Calculated properties

ωB97M-V/C-PCM//B3LYP-D4 gives the aqueous cleavage of the Mo-O bond of MoO2(OH)-OMoO2OH (a cluster model of MoO3) by HF (1 further explicit water, etchant at 1 mol/L, a path on which the metal first binds the new group) (remark: this method missed its lab check; no saddle was found, so a constrained structure stands in for it; includes the metal's uptake of water; the metal may hold too few waters; forms with a further bridge, which can be much lower, were left out) a free energy of the second transition state (Mo–O bond breaking) relative to the isolated reactants at 25 °C of 27.5 kJ mol⁻¹.

ωB97M-V/SMD//B3LYP-D4 gives the oxidation of the Ge-Ge bond in the Ge(OH)3-GeH3 cluster (a model for germanium) by H2O2 in the presence of NH3 in aqueous medium (multi-step oxidation pathway, 3 extra explicit waters, 1 mol L⁻¹ pre-associated etchant) (remark: this method missed its lab check; probably too high, as this functional overestimates saddles with a long O-O bond) a G_rel of TS2 (Ge–O formation, Ge–Ge and O–O scission, 2 × H transfer, 25 °C, zero at isolated reactants) of 105.0 kJ mol⁻¹.

ωB97M-V/C-PCM//B3LYP-D4 gives the splitting of the silicon–hydrogen bond of Si(SiH3)3–H (a cluster mimicking silicon) by the F⁻ anion in water (no explicit water beyond the model, etchant concentration 1 mol·L⁻¹, associative mechanism) (remark: this method missed its lab check; no saddle was found, so a constrained structure stands in for it; in ωB97M-V/SMD it lies below a neighboring minimum, so is no barrier from that side; with so few waters the separated reactants lie too high, so the etchant seems too reactive) a free energy of the second transition state (Si–H bond breaking) relative to the isolated reactants at 25 °C of 63.7 kJ mol⁻¹.

ωB97M-V/C-PCM//B3LYP-D4 gives the aqueous reaction of water with the GaSb model cluster GaCl2(H2O)-SbH2 that breaks the Ga–Sb bond (neat H₂O, hydrolytic route, 3 added explicit H₂O) (remark: this method missed its lab check; no saddle was found, so a constrained structure stands in for it; includes the metal's uptake of water; the metal may hold too few waters) a free energy of the second transition state (Ga–Sb bond breaking) relative to the isolated reactants at 25 °C of 55.9 kJ mol⁻¹.

LC-ωPBE-D3(BJ)/SMD//B3LYP-D4 gives HF2⁻-mediated Hf–O bond cleavage in the HfF3-OSi(OH)3 cluster model of hafnium silicate in aqueous solution (pathway with the entering group first bound to the metal, at 1 M etchant with 3 more explicit waters) (remark: this method missed its lab check; includes the metal's uptake of water; the metal may hold too few waters; forms with a further bridge, which can be much lower, were left out) a Gibbs free energy of TS2 (Hf–F bond formation with H transfer) relative to the separated reactants at 25 °C of -65.4 kJ mol⁻¹, a Gibbs free energy change at 25 °C from the separated reactants to the second intermediate, with the bond intact and a new non-water ligand on the metal center of -116.7 kJ mol⁻¹ and a Gibbs free energy at 25 °C of the 3rd intermediate (bond uncleaved, newly coordinated non-aqua ligand on the metal) minus that of the isolated reactants of -124.3 kJ mol⁻¹.

LC-ωPBE-D3(BJ)/SMD//B3LYP-D4 predicts that the wet-etch step in which aqueous H3PO4 breaks the Sn-O bond of Sn(OH)3-OIn(OH)2(H2O) (cluster model of an IGZO- or ITO-type oxide of In, Ga, Zn or Sn) (pathway with the entering group first bound to the metal, at 1 M etchant with 3 more explicit waters) (remark: this method missed its lab check; in ωB97M-V/SMD it lies below a neighboring minimum, so is no barrier from that side; includes the metal's uptake of water; the metal may hold too few waters; forms with a further bridge, which can be much lower, were left out) has a free energy of the hydrogen-transfer transition state TS2 with respect to the isolated reactants at 25 °C of -105.2 kJ mol⁻¹.

r²SCAN-D4/SMD//B3LYP-D4 gives aqueous oxalic acid attack on the Zn-O bond joining Zn(OH)(H2O)2 and OZn(OH)(H2O)2 in a cluster model of an In/Ga/Zn/Sn oxide like IGZO or ITO (pathway with the entering group first bound to the metal, at 1 M etchant with 3 more explicit waters) (remark: this method missed its lab check; no saddle was found, so a constrained structure stands in for it; includes the metal's uptake of water; the metal may hold too few waters; forms with a further bridge, which can be much lower, were left out) a ΔG of TS2 vs. separated reactants (Zn–O formation, 25 °C) of -84.1 kJ mol⁻¹.

LC-ωPBE-D3(BJ)/SMD//B3LYP-D4 gives the aqueous cleavage of the Ge-N bond of GeF3-NHGe(OH)3 (a cluster model of the oxidised surface of a nitride of Ge) by water (3 further explicit waters, in pure water, associative path) (remark: this method missed its lab check; in ωB97M-V/SMD it lies below a neighboring minimum, so is no barrier from that side) a free energy of the hydrogen-transfer transition state TS2 with respect to the isolated reactants at 25 °C of -22.0 kJ mol⁻¹.